Simulation summary

At the Stillinger-Weber (force field) level, ordered Hg0.125Zn0.875Te (No. 6) (ε_biax = +1.5% in the (010) plane) shows a strain energy of 3.279 meV atom⁻¹ and a ⟨σ∥⟩ (tension positive) of 1.201 GPa.
According to rigid-ion Morse (force field), Ba2TiSnO6 (No. 123) (-2.25% biaxial strain parallel to (110), zero out-of-plane strain) has a strain energy of 17.44 meV atom⁻¹ and a ⟨σ∥⟩ (tension positive) of -9.768 GPa.
At the PET-OMat-S+D3(BJ) (machine-learned potential) level, ordered Mo0.5W0.5S2 (No. 187) (ε_biax = +0.5% in the (0001) plane) shows a strain energy of 0.673 meV atom⁻¹ and a ⟨σ∥⟩ (tension positive) of 1.266 GPa.
At the PBE level, ScGaO3 (C2/m) (+2.4% biaxial strain in the (010) plane, other dimensions held) (remark: doubtful) shows a strain energy of 13.09 meV atom⁻¹.
According to PBE, Ca2Sc2CAs2 (No. 187) (+2.4% strain applied along the [0001] axis) has a strain energy of 3.598 meV atom⁻¹ and a tension-positive uniaxial stress of 2.073 GPa.
At the MACE-MPA-0 (machine-learned potential) level, BaCu2SnSe4 (No. 40) (ε_biax = -3% in the (001) plane) shows a strain energy of 10.63 meV atom⁻¹ and a ⟨σ∥⟩ (tension positive) of -2.171 GPa.
According to PET-OMat-S (machine-learned potential), InNbO4 (No. 65) (+3.6% biaxial strain parallel to (010), zero out-of-plane strain) has a strain energy of 50.78 meV atom⁻¹ and a ⟨σ∥⟩ (tension positive) of 16.00 GPa.
At the PET-OMAD-S (machine-learned potential) level, In3NPAs (No. 8) (+0.8% strain applied along the [001] axis) shows a strain energy of 0.227 meV atom⁻¹ and a tension-positive uniaxial stress of 0.416 GPa.